According to DFT-r2SCAN, CaLaRhPt (space group Amm2) has an interband ε2 at 0.5 eV of 40, an interband ε2 at 0.75 eV of 38, an interband ε2 at 1 eV of 36, an interband ε2 at 1.25 eV of 34, an interband ε2 at 1.5 eV of 23 and an interband ε2 at 2 eV of 22. At the DFT-r2SCAN level, SrY4In5 intermetallic (space group #123) shows an interband ε2 at 0.5 eV of 42, an interband ε2 at 0.75 eV of 28, an interband ε2 at 1 eV of 34, an interband ε2 at 1.25 eV of 36, an interband ε2 at 1.5 eV of 28 and an interband ε2 at 2 eV of 23. At the DFT-r2SCAN level, Ta2NbIr intermetallic (space group #40) shows an interband ε2 at 3 eV of 19 and an interband ε2 at 5 eV of 9.4. At the DFT-r2SCAN level, Nb2VIr9 intermetallic (space group #123) shows an interband ε2 at 3 eV of 36 and an interband ε2 at 5 eV of 12. According to DFT-r2SCAN, PtAuSn2 intermetallic (space group #59) has an interband ε2 at 3 eV of 15 and an interband ε2 at 5 eV of 6.5. According to DFT-r2SCAN, Mo3Ga8 intermetallic (space group #12) has an interband ε2 at 3 eV of 22 and an interband ε2 at 5 eV of 21. According to DFT-r2SCAN, HfTi3N2 (space group C2/m) has an interband ε2 at 0.5 eV of 58, an interband ε2 at 0.75 eV of 38, an interband ε2 at 1 eV of 32, an interband ε2 at 1.25 eV of 26, an interband ε2 at 1.5 eV of 22 and an interband ε2 at 2 eV of 19. According to DFT-r2SCAN, Y3CuAl4 (space group Pmmn) has an interband ε2 at 0.5 eV of 52, an interband ε2 at 0.75 eV of 52, an interband ε2 at 1 eV of 40, an interband ε2 at 1.25 eV of 27, an interband ε2 at 1.5 eV of 24 and an interband ε2 at 2 eV of 18. At the DFT-r2SCAN level, Hf4Zn3Ga intermetallic (space group #25) shows an interband ε2 at 3 eV of 8.8 and an interband ε2 at 5 eV of 11. At the DFT-r2SCAN level, LaRhSi3 (lanthanum rhodium silicide) (space group #107) shows an interband ε2 at 0.5 eV of 33, an interband ε2 at 0.75 eV of 36, an interband ε2 at 1 eV of 27, an interband ε2 at 1.25 eV of 31, an interband ε2 at 1.5 eV of 33 and an interband ε2 at 2 eV of 19. According to DFT-r2SCAN, Ta4CoNi intermetallic (space group #97) has an interband ε2 at 3 eV of 19 and an interband ε2 at 5 eV of 13. According to DFT-r2SCAN, YZr2 intermetallic (space group #63) has an interband ε2 at 3 eV of 14 and an interband ε2 at 5 eV of 6.3. According to DFT-r2SCAN, Sc2IrSn (space group P4/mmm) has an interband ε2 at 3 eV of 17 and an interband ε2 at 5 eV of 13. According to DFT-r2SCAN, TiV2C3 (titanium vanadium carbide) (space group #12) has an interband ε2 at 3 eV of 17 and an interband ε2 at 5 eV of 13. At the DFT-r2SCAN level, YNi2Cu3 (space group P6/mmm) shows an interband ε2 at 3 eV of 9.9 and an interband ε2 at 5 eV of 5.6. At the DFT-r2SCAN level, Ta2V2C3 (space group C2/m) shows an interband ε2 at 0.5 eV of 53, an interband ε2 at 0.75 eV of 37, an interband ε2 at 1 eV of 27, an interband ε2 at 1.25 eV of 23, an interband ε2 at 1.5 eV of 21 and an interband ε2 at 2 eV of 21.